{"formula": "TaAgAu intermetallic", "sg": "P4/nmm, no. 129", "case": "(001) surface plane", "xc": "r2SCAN meta-GGA", "surface energy per unit area [J m⁻²]": 1.1}